DFT results

V3HfCN3 in I4mm | PBEsol | V/N 9.4 A^3/atom